First-principles data

Mn₄MgCuO₈ (P1) | r2SCAN+U | V/N 10.8 Å^3/atom
Ca3Ga4Ge4 (C2/m) | r2SCAN meta-GGA | V/N 21.9 Å^3/atom
CsCaIBr2 (I4/mcm) | r2SCAN+rVV10 | V/N 38.4 Å^3/atom
Zr2Co2Ir2ZnIn (P-4m2) | r2SCAN meta-GGA | V/N 15.8 Å^3/atom
NpIn₂HgBr₆ (R3) | r2SCAN+rVV10 | V/N 38.9 Å^3/atom
NpKRb₂O₄ (C2/m) | r2SCAN meta-GGA | V/N 18.4 Å^3/atom
TmTbH₂Br₄ (P6̄m2) | r2SCAN+rVV10 | V/N 21.6 Å^3/atom
NaCu2VSe4 (P-42m) | r2SCAN+rVV10 | V/N 26.7 Å^3/atom
Au₄Mg (I4/m) | r2SCAN meta-GGA | V/N 17.4 Å^3/atom
Al₂YLa₂ (P4/mbm) | r2SCAN meta-GGA | V/N 30.4 Å^3/atom
GaRhNiLaP (P4/nmm) | r2SCAN meta-GGA | V/N 16.7 Å^3/atom
Fr2CdH4 (Pnma) | r2SCAN meta-GGA | V/N 24.8 Å^3/atom
DySrIO₆ (P3̄1c) | r2SCAN meta-GGA | V/N 15.3 Å^3/atom
AlNi₄Si₂ (P2₁/m) | r2SCAN meta-GGA | V/N 11.5 Å^3/atom
Ga₂SbTe₄ (P4/nnc) | r2SCAN+rVV10 | V/N 32.2 Å^3/atom
Al₃TiHf₂ (P6₃/mmc) | r2SCAN meta-GGA | V/N 17.9 Å^3/atom
Sr3Ir2As4 (C2/m) | r2SCAN meta-GGA | V/N 23.7 Å^3/atom
Ca₂CuTe₄O₁₀F₂ (P1̄) | r2SCAN meta-GGA | V/N 16.4 Å^3/atom
NbV2Se4S2 (P3m1) | r2SCAN+rVV10 | V/N 20.9 Å^3/atom
FeBaP (P4/nmm) | r2SCAN+rVV10 | V/N 25.6 Å^3/atom
Ga₂PtNiLa (P4/nmm) | r2SCAN meta-GGA | V/N 18.1 Å^3/atom
FeNi5Al4 (P4/mmm) | r2SCAN meta-GGA | V/N 11.7 Å^3/atom
Sr2MnNpS6 (P21/c) | r2SCAN meta-GGA | V/N 23.3 Å^3/atom
C₁₁H₁₆BrClNOPt (P1̄) | r2SCAN+rVV10 | V/N 10.1 Å^3/atom
NbScSi₂O₈ (I4̄m2) | r2SCAN meta-GGA | V/N 10.4 Å^3/atom
C₁₃H₁₃Cl₂NO (P2₁) | r2SCAN+rVV10 | V/N 9.8 Å^3/atom
Mo₂TaTe₂Se₄ (P3m1) | r2SCAN+rVV10 | V/N 23.2 Å^3/atom
PtLa₂Se (P6₃/mmc) | r2SCAN+rVV10 | V/N 28.4 Å^3/atom
AlCaBa (I4mm) | r2SCAN meta-GGA | V/N 37.8 Å^3/atom
Gd2Cu2O2TeS (P4mm) | r2SCAN meta-GGA | V/N 17.2 Å^3/atom
GaZnCaSr (Amm2) | r2SCAN meta-GGA | V/N 28.4 Å^3/atom
LuBiSe3 (R3m) | r2SCAN+rVV10 | V/N 27.7 Å^3/atom